Simulation summary

amorphous InGaZnO4 (cooled at 3 K/ps), O atom (of a hydroxyl; neighbours Zn at 2.01 Å (which has 4 O), Zn at 2.03 Å (4 O), In at 2.19 Å (6 O); H at 1.004 Å; 1.0 Å from the defect) at interstitial H (charge +1; as a hydroxyl; nearest metals Zn at 2.4 Å, Zn at 2.4 Å, In at 2.6 Å, Zn at 2.7 Å and In at 2.9 Å) / HSE06 ΔSCF on r²SCAN geometries (remark: a learned potential made the glass; without the cell's charged background, about 0.2 eV higher per unit of positive charge) / core-level O 1s binding-energy shift (relative to its element's mean in the defect-free film) 1.21 eV
silanol-terminated SiO2 (α-cristobalite, (101) face) with 4.9 single ≡Si–OH sites per nm², O atom (in a molecule with no bond to the surface; bonded to H and C; donating an H bond to O) of intact adsorbed acetic acid, adsorbed at an areal density of 0.61/nm² / r²SCAN ΔSCF on r²SCAN+rVV10 geometries (remark: not checked against measurements) / core-level O 1s binding-energy shift (relative to O bonded to H and C in gaseous AcOH) -0.46 eV / initial-state part of the O 1s shift (relative to O bonded to H and C in gaseous AcOH) 0.53 eV / final-state (screening) part of the O 1s shift (relative to O bonded to H and C in gaseous AcOH) -0.99 eV
OH-terminated m-HfO2(-111) (terminal OH: 2.3 nm⁻², bridging OH: 2.3 nm⁻²), O atom (in C9H21HfO3; bonded to C and Hf) of the adsorbed product of the step O-H* + Hf(OiPr)4 → O-Hf(OiPr)3* + iPrOH, adsorbed at an areal density of 0.76/nm² / HSE06 ΔSCF on r²SCAN+rVV10 geometries (remark: not checked against measurements; the product may have lower forms) / core-level O 1s binding-energy shift (relative to O bonded to C and Hf in gaseous Hf(OiPr)4) -0.04 eV
Si(100)-(2×1), with one NH2 and one H on each dimer, and every NH2 on the same side of the row, O atom (bonded to Mo; one of 2 alike) of intact adsorbed MoO2Cl2, coverage 0.85 per nm² / HSE06 ΔSCF on r²SCAN+rVV10 geometries (remark: not checked against measurements; at best metastable, as a reacted form is lower; less sure, as electrons probably drifted into a level that the hole pulls down) / core-level O 1s binding-energy shift (relative to O bonded to Mo in gaseous MoO2Cl2) -3.65 eV
polar-face SiO2/4H-SiC interface model 4, O atom (bonded to 1 H at 1.01 Å and 2 Si at 1.76 to 1.77 Å; 3.2 Å from the defect's centre; 0.9 Å into the amorphous SiO2 from the interface at the Si face (0001) of 4H-SiC) at a regular C-C bond (charge +2; 1.2 Å into the 4H-SiC from the interface at the Si face (0001) of 4H-SiC) in a stack / PBEsol ΔSCF on HSE06 geometries (remark: atoms' shifts narrowly missed their lab check; one small model of the interface; a bond of the stack has broken) / core-level O 1s binding-energy shift (relative to the mean line inside the amorphous SiO2 without the defect) 2.35 eV / initial-state part of the O 1s shift (relative to the mean line inside the amorphous SiO2 without the defect) 2.90 eV / final-state (screening) part of the O 1s shift (relative to the mean line inside the amorphous SiO2 without the defect) -0.55 eV
metal-insulator-metal stack (amorphous Al2O3, Mo(110) electrodes, O excess of 6.2 atoms/nm²), O atom (bonded to 2 Al at 1.73 to 1.84 Å and 1 Mg at 1.93 Å; bonded to the added Mg; 3.8 Å into the amorphous Al2O3 from the electrode's outer plane) at Mg on Al's site (2.5 Å into the amorphous Al2O3 from the electrode's outer plane) in a stack / LAK ΔSCF on r²SCAN geometries (remark: atoms' shifts narrowly missed their lab check; one small model of the interface; the stack has a lower, rebuilt form; the shift's zero is unsure by a few tenths of an eV) / core-level O 1s binding-energy shift (relative to the mean line 3 to 5.5 Å from the metal in the amorphous Al2O3 without the defect) -1.08 eV